Task: estimate the rev-vdW-DF2//r2SCAN+rVV10 result for the reaction HfCp(NMe2)3 → Hf(C5H5)(NMe2)2* + NMe2* (HfCp(NMe2)3 = (cyclopentadienyl)tris(dimethylamido)hafnium) on H-covered Ru(0001) (1 ML, fcc sites) (1.01 nm² surface unit cell) (remark: r2SCAN+rVV10 missed its lab check on barriers; a lower, reacted state exists; an approximate top, which may be no true saddle; crowded by its periodic images).
Answer: activation energy from the adsorbed state 1.53 eV

Q: What does optB88-vdW//r2SCAN+rVV10 give for the reaction GaCl3 → GaCl2* + Cl* at a full inhibitor layer of (dimethylamino)trimethylsilane (bound by SiMe3(NMe2) + H* → SiC3H9* + C2H7N; 2.5 per nm²) on amorphous HfO₂ surface with an OH density of 6.7 nm⁻² (1.19 nm² surface unit cell) (remark: not checked against measurements; one patch of a glass that a learned potential made)?
A: The apparent activation energy relative to the separated reactants is -0.49 eV, the activation energy from the adsorbed state is 1.32 eV, the TS energy on the inhibited surface relative to that on the uninhibited surface, each at its best site is 1.03 eV and the reaction energy with the products still adsorbed, referenced to the separated reactants is -0.50 eV.

Task: estimate the transition-state theory on optB88-vdW//r2SCAN+rVV10 result for the reaction Ru(dmpd)2 → Ru(dmpd)* + dmpd* (Ru(dmpd)2 = bis(2,4-dimethylpentadienyl)ruthenium) at a full inhibitor layer of aniline (bound by aniline → C6H6N* + ½ H2; 5.4 per nm²) on clean Cu(111) (10 Pa gas pressure, 1.48 nm² cell) (remark: not checked against measurements; a surface atom is drawn up, over an unknown barrier; from a constrained structure, not a true saddle; the final products' energy is unknown; with estimated vibrations).
Answer: common logarithm of the net per-site reaction rate in s⁻¹ at 150 °C, competition from other reactions ignored -29.2, common logarithm of the net per-site reaction rate in s⁻¹ at 250 °C, competition from other reactions ignored -23.8 and common logarithm of the net per-site reaction rate in s⁻¹ at 350 °C, competition from other reactions ignored -20.0

Q: What does transition-state theory on rev-vdW-DF2//r2SCAN+rVV10 give for the reaction [C8H17O3P]H* + Hf(NMe2)4 → [C8H17O3P]Hf(NMe2)3* + HNMe2 (Hf(NMe2)4 = tetrakis(dimethylamido)hafnium) at a full inhibitor layer of octylphosphonic acid (bound by OctPO3H2 + OH* → PC8H18O3* + H2O; 4.1 per nm²), less one molecule per cell, on amorphous SiO₂ surface with an OH density of 4.1 nm⁻² (10 Pa gas pressure, 1.45 nm² cell) (remark: not checked against measurements; a higher saddle may lie on the way; an unconfirmed saddle; one patch of a glass that a learned potential made; the reference layer relaxed to a lower form; the separated products may be too high; the slab has a lower form; with estimated vibrations)?
A: The common logarithm of the net per-site reaction rate in s⁻¹ at 150 °C, competition from other reactions ignored is -0.5, the common logarithm of the net per-site reaction rate in s⁻¹ at 250 °C, competition from other reactions ignored is -1.0 and the common logarithm of the net per-site reaction rate in s⁻¹ at 350 °C, competition from other reactions ignored is -1.3.

Q: What does r2SCAN+rVV10 give for an inhibitor layer of acetone (bound by acetone → C3H5O* + ½ H2) on pristine (100) surface of TiN (grafting density 0.6 molecules/nm², 1.78 nm² simulation cell)?
A: The fractional surface coverage by the molecules' van der Waals spheres is 0.14, the diameter of the largest pinhole in the layer is 12.3 Å and the mean z_top of the molecules above the surface is 4.1 Å.

Q: What does transition-state theory on r2SCAN+rVV10 give for the reaction MoCp2H2 → C10H11Mo* + H* (by C-H scission; MoCp2H2 = bis(cyclopentadienyl)dihydridomolybdenum) at a full inhibitor layer of aniline (bound by aniline → C6H6N* + ½ H2; 2.7 per nm²) on bare W(110) (1.48 nm² cell, gas at 10 Pa) (remark: not checked against measurements; an unconfirmed saddle; assumes that the H is carried off; the inhibitors move aside, over an unknown barrier; with estimated vibrations)?
A: The common logarithm of the net per-site reaction rate in s⁻¹ at 150 °C, competition from other reactions ignored is -4.3, the common logarithm of the net per-site reaction rate in s⁻¹ at 250 °C, competition from other reactions ignored is -3.6 and the common logarithm of the net per-site reaction rate in s⁻¹ at 350 °C, competition from other reactions ignored is -3.2.